DFT results

the gas-phase ion-pair formation e⁻ + GeCl3(OSiMe3) → GeCl2(OSiMe3)⁺ + Cl⁻ + e⁻ by ωB97M-V//ωB97X-D3(BJ) (remark: not checked against measurements) => reaction threshold energy from thermochemistry at 0 K 8.06 eV
gas-phase dissociative ionization e⁻ + SiHMeCl → SiHCl⁺ + CH3 + 2 e⁻ by ωB97M-V//ωB97X-D3(BJ) (remark: not checked against measurements) => reaction threshold energy from thermochemistry at 0 K 11.48 eV
Br-loss channel forming SeO⁻ in DEA to gaseous SeOBr by ωB97M-V//ωB97X-D3(BJ) (remark: not checked against measurements) => reaction threshold energy from thermochemistry at 0 K 0.26 eV
the gas-phase dissociative electron attachment e⁻ + HfCl2(OiPr) → HfCl2 + OiPr⁻ by PBE0-D3(BJ)//ωB97X-D3(BJ) (remark: not checked against measurements) => reaction threshold energy from thermochemistry at 0 K 3.66 eV
the gas-phase dissociative electron attachment e⁻ + TiEtCl → TiCl + C2H5⁻ by ωB97M-V//ωB97X-D3(BJ) (remark: not checked against measurements) => reaction threshold energy from thermochemistry at 0 K 2.79 eV
gas-phase ion-pair dissociation e⁻ + CuH₂ → CuH⁺ + H⁻ + e⁻ by PBE0-D3(BJ)//ωB97X-D3(BJ) (remark: not checked against measurements) => reaction threshold energy from thermochemistry at 0 K 10.11 eV
dissociative electron capture by gaseous NbF₅(C₂H₄) to form the NbF₅⁻ anion and neutral C₂H₄ by r2SCAN-D4//ωB97X-D3(BJ) (remark: not checked against measurements) => reaction threshold energy from thermochemistry at 0 K -1.18 eV
gas-phase dissociative ionization e⁻ + RuMeCl2 → RuCl2 + CH3⁺ + 2 e⁻ by r2SCAN-D4//ωB97X-D3(BJ) (remark: not checked against measurements) => reaction threshold energy from thermochemistry at 0 K 12.11 eV
gas-phase ion-pair formation e⁻ + ZrF2(NMe2)2 → ZrF2(NMe2)⁺ + NMe2⁻ + e⁻ by B2GP-PLYP-D3(BJ)//ωB97X-D3(BJ) (remark: not checked against measurements) => reaction threshold energy from thermochemistry at 0 K 10.03 eV
gas-phase ion-pair formation e⁻ + InMe2(OCH2CF3) → InMe2⁺ + OCH2CF3⁻ + e⁻ by r2SCAN-D4//ωB97X-D3(BJ) (remark: not checked against measurements) => reaction threshold energy from thermochemistry at 0 K 7.04 eV
gas-phase electron-impact dissociative ionization Mo(C₂H₄)(CO)₃ + e⁻ → C₂H₄⁺ + Mo(CO)₃ + 2e⁻ by ωB97M-V//ωB97X-D3(BJ) (remark: not checked against measurements) => reaction threshold energy from thermochemistry at 0 K 11.48 eV
the gas-phase dissociative ionization e⁻ + GeH(SiH3) → Ge(SiH3) + H⁺ + 2 e⁻ by r2SCAN-D4//ωB97X-D3(BJ) (remark: not checked against measurements) => reaction threshold energy from thermochemistry at 0 K 16.42 eV